Simulation summary

Task: estimate the r2SCAN+rVV10 result for IrTaNbO$_7$ (iridium tantalum niobium oxide) [P2$_1$/c, #14].
Answer: ρ 8.44 g/cm³, energy relative to competing phases 22 meV per atom, atomization energy per atom 6.66 eV atom⁻¹ and DOS(E$_F$) 0.17 per eV per atom

Task: estimate the DFT-r2SCAN result for Mn2O(AsO4) [C2/c].
Answer: ρ 4.47 g/cm³, energy relative to competing phases 50 meV per atom and atomization energy per atom 4.69 eV atom⁻¹